crystal & case & theory & result \\
\hline
layered hexagonal (held flat) AlN with Sr on 4.17% of the cation sites and Ti on 4.17% of the cation sites & stress-free, one quasi-random Al44Sr2Ti2N48 cell & r²SCAN+rVV10 & mean Al charge state from Bader partitioning, positive for electron loss 2.52 e; mean Sr charge state from Bader partitioning, positive for electron loss 1.35 e; mean Ti charge state from Bader partitioning, positive for electron loss 2.07 e; mean N charge state from Bader partitioning, positive for electron loss -2.45 e \\
ZB AlN containing 12.5% boron and 12.5% gadolinium (cation basis) & fully relaxed, single Al36B6Gd6N48 SQS & r²SCAN+rVV10 & mean Al charge state from Bader partitioning, positive for electron loss 2.48 e; mean Gd charge state from Bader partitioning, positive for electron loss 1.87 e; mean B charge state from Bader partitioning, positive for electron loss 2.23 e; mean N charge state from Bader partitioning, positive for electron loss -2.38 e \\
layered hexagonal (held flat) Al0.75Sc0.25N with O on 6.25% of anion sites and compensating vacancies on 2.08% of cation sites & ε_xx = ε_yy = -3% referred to the wurtzite phase's (0001) plane, one SQS realization, Al35Sc12N45O3 & r²SCAN+rVV10 & mean Al charge state from Bader partitioning, positive for electron loss 2.52 e; mean Sc charge state from Bader partitioning, positive for electron loss 1.85 e; mean N charge state from Bader partitioning, positive for electron loss -2.35 e; mean O charge state from Bader partitioning, positive for electron loss -1.59 e \\
layered hexagonal (held flat) AlN with O on 6.25% of anion sites and compensating vacancies on 2.08% of cation sites & clamped to the wurtzite phase's (0001) plane at -2% biaxial strain, Al47N45O3 cell & r²SCAN+rVV10 & mean Al charge state from Bader partitioning, positive for electron loss 2.53 e; mean N charge state from Bader partitioning, positive for electron loss -2.53 e; mean O charge state from Bader partitioning, positive for electron loss -1.74 e \\
Al-doped antipolar orthorhombic Pbca HfO2 with 12.5% Al on the cation sites and 3.12% charge-compensating O vacancies on the O sites & on a (001) polar-phase template at +2% epitaxial strain, in its own energetically favored orientation, one Hf28Al4O62 quasirandom configuration & r²SCAN+rVV10 & mean Al charge state from Bader partitioning, positive for electron loss 2.59 e; mean Hf charge state from Bader partitioning, positive for electron loss 2.72 e; mean O charge state from Bader partitioning, positive for electron loss -1.40 e \\
layered hexagonal (held flat) AlN with Mg on 8.33% of the cation sites and Hf on 8.33% of the cation sites & clamped to the wurtzite phase's (0001) plane at +1% biaxial strain, one quasi-random Al40Mg4Hf4N48 cell & r²SCAN+rVV10 & mean Al charge state from Bader partitioning, positive for electron loss 2.52 e; mean Mg charge state from Bader partitioning, positive for electron loss 1.70 e; mean Hf charge state from Bader partitioning, positive for electron loss 2.33 e; mean N charge state from Bader partitioning, positive for electron loss -2.44 e \\
AlN with dual cation substitution by Mg (16.7%) and Ge (16.7%) in the layered-hexagonal (h-BN-type) phase, layers held planar & fully relaxed, single Al32Mg8Ge8N48 SQS & r²SCAN+rVV10 & mean Al charge state from Bader partitioning, positive for electron loss 2.52 e; mean Mg charge state from Bader partitioning, positive for electron loss 1.71 e; mean Ge charge state from Bader partitioning, positive for electron loss 2.13 e; mean N charge state from Bader partitioning, positive for electron loss -2.32 e \\
AlN with dual cation substitution by Ga (12.5%) and Gd (12.5%) in the layered-hexagonal (h-BN-type) phase, layers held planar & fully relaxed, single Al36Ga6Gd6N48 SQS & r²SCAN+rVV10 & mean Al charge state from Bader partitioning, positive for electron loss 2.51 e; mean Gd charge state from Bader partitioning, positive for electron loss 1.86 e; mean Ga charge state from Bader partitioning, positive for electron loss 1.67 e; mean N charge state from Bader partitioning, positive for electron loss -2.32 e \\